GFN1-xTB (tight binding) predicts that PbGe₇ in Pmm2 has a lowest optical-branch frequency at the BZ center (negative for an imaginary mode) of 31.72 cm⁻¹.
MACE-MPA-0 (machine-learned potential) predicts that IrHf₂NbO₈ in Cmm2 has a lowest optical-branch frequency at the BZ center (negative for an imaginary mode) of 65.32 cm⁻¹.
DFT-r2SCAN predicts that TaW₂Mo in P2/m has a lowest optical-branch frequency at the BZ center (negative for an imaginary mode) of 147.7 cm⁻¹.
PET-OMat-S (machine-learned potential) gives C₃Si in P3m1 a lowest optical-branch frequency at the BZ center (negative for an imaginary mode) of 327.7 cm⁻¹.
PET-OMat-S (machine-learned potential) gives Li₅ScN₂Te in P4/mmm a lowest optical-branch frequency at the BZ center (negative for an imaginary mode) of 107.5 cm⁻¹.
DFT-r2SCAN predicts that ordered Sc₀.₈Al₀.₂N in I4/mmm (at 5 GPa) has a lowest optical-branch frequency at the BZ center (negative for an imaginary mode) of -51.42 cm⁻¹.
DFT-r2SCAN gives CdHgTe2 in P-4m2 a lowest optical-branch frequency at the BZ center (negative for an imaginary mode) of 22.76 cm⁻¹.
MACE-MPA-0 (machine-learned potential) gives Ni₂FeSi in Fm3̄m (using the Ru₂FeSi cell parameters) a lowest optical-branch frequency at the BZ center (negative for an imaginary mode) of 106.6 cm⁻¹.
MACE-MPA-0 (machine-learned potential) gives LiScIr4O8 in F-43m a lowest optical-branch frequency at the BZ center (negative for an imaginary mode) of 80.69 cm⁻¹.
GFN1-xTB (tight binding) gives WZrSSe₃ in P3m1 (remark: doubtful: it relaxed to a cell whose proportions differ from the given one's by over 8%) a lowest optical-branch frequency at the BZ center (negative for an imaginary mode) of 17.65 cm⁻¹.
DFT-PBEsol predicts that ZnSe in P63mc (on the lattice of ZnS) has a lowest optical-branch frequency at the BZ center (negative for an imaginary mode) of 16.19 cm⁻¹.
MACE-MPA-0+D3(BJ) (machine-learned potential) gives ordered AgIn₀.₅Al₀.₅O₂ in P6̄m2 a lowest optical-branch frequency at the BZ center (negative for an imaginary mode) of 23.42 cm⁻¹.
DFT-PBEsol gives LiAlO₂ (lithium aluminate) in P4₁2₁2 a lowest optical-branch frequency at the BZ center (negative for an imaginary mode) of 122.9 cm⁻¹, a mean clamped-ion dielectric constant of 2.780, a static refractive index n(0) averaged over directions of 1.667 and a birefringence Δn (n_e − n_o) of -0.020. When it is measured, the refractive index is 1.6197 (γ, single crystal, at 633 nm, in the basal plane).
DFT-PBEsol gives TiN (titanium nitride) (-1% uniaxial deformation along [110]) a lowest optical-branch frequency at the BZ center (negative for an imaginary mode) of 531.6 cm⁻¹.
PBE+D3(BJ) predicts that GaB₃N₃P in Pmm2 has a lowest optical-branch frequency at the BZ center (negative for an imaginary mode) of -74.78 cm⁻¹.
CHGNet 0.3.0 (machine-learned potential) predicts that a sheet of Mo2SeS3 (-1.6% biaxial strain in its plane) has a lowest optical-branch frequency at the BZ center (negative for an imaginary mode) of 114.0 cm⁻¹.
MACE-MPA-0 (machine-learned potential) predicts that Cu₂GeO₂ in C2/c has a lowest optical-branch frequency at the BZ center (negative for an imaginary mode) of 39.56 cm⁻¹.
MEAM (force field) predicts that hcp cobalt in P6₃/mmc (-0.8% biaxial strain parallel to (0001)) has a lowest optical-branch frequency at the BZ center (negative for an imaginary mode) of 155.8 cm⁻¹.
MACE-MPA-0 (machine-learned potential) gives CaNbAsO6 in P312 a lowest optical-branch frequency at the BZ center (negative for an imaginary mode) of 75.70 cm⁻¹.
DFT-r2SCAN predicts that D022 titanium trialuminide has a lowest optical-branch frequency at the BZ center (negative for an imaginary mode) of 205.7 cm⁻¹.
DFT-PBE gives ordered Mg₀.₅Zn₀.₅Se in R3̄m a lowest optical-branch frequency at the BZ center (negative for an imaginary mode) of 39.05 cm⁻¹.
PET-MAD-S 1.6 (machine-learned potential) predicts that Zr2Ge2PI in P4mm has a lowest optical-branch frequency at the BZ center (negative for an imaginary mode) of 77.23 cm⁻¹.
PET-OMat-S (machine-learned potential) predicts that CsCuBr₃ (cesium copper tribromide) in P6₃/mmc has a lowest optical-branch frequency at the BZ center (negative for an imaginary mode) of -64.64 cm⁻¹.
PET-OMat-S (machine-learned potential) gives ScYAl₂N₄ in P4/mmm a lowest optical-branch frequency at the BZ center (negative for an imaginary mode) of -260.2 cm⁻¹.
PET-MAD-S 1.6+D3(BJ) (machine-learned potential) gives ordered In₀.₅Ga₀.₂₅Al₀.₂₅Sb in Pmm2 a lowest optical-branch frequency at the BZ center (negative for an imaginary mode) of 43.44 cm⁻¹.
DFT-PBEsol gives ordered Mg₀.₅Zn₀.₅Se₀.₅Te₀.₅ in Pmm2 a lowest optical-branch frequency at the BZ center (negative for an imaginary mode) of 53.41 cm⁻¹.
DFT (LDA) predicts that Al2AsSb in R3m (+1.6% biaxial strain in the (10-10) plane) has a lowest optical-branch frequency at the BZ center (negative for an imaginary mode) of 62.19 cm⁻¹.
DFT-PBE gives ordered Cd₀.₅Hg₀.₅Se₀.₅Te₀.₅ in R3m (at 1 GPa) a lowest optical-branch frequency at the BZ center (negative for an imaginary mode) of 23.60 cm⁻¹.
DFT-r2SCAN predicts that YScN₂ in I4₁/amd has a lowest optical-branch frequency at the BZ center (negative for an imaginary mode) of 71.72 cm⁻¹.
DFT (LDA) gives Ba₂IrO₄ in I4/mmm (+1.5% uniaxial deformation along [100]) a lowest optical-branch frequency at the BZ center (negative for an imaginary mode) of 98.26 cm⁻¹.
MACE-MPA-0 (machine-learned potential) predicts that CdSnZnO₃ in Pmm2 has a lowest optical-branch frequency at the BZ center (negative for an imaginary mode) of 24.48 cm⁻¹.
rev-vdW-DF2 gives ZrTe₂ (zirconium ditelluride) in P3̄m1 a lowest optical-branch frequency at the BZ center (negative for an imaginary mode) of 99.39 cm⁻¹.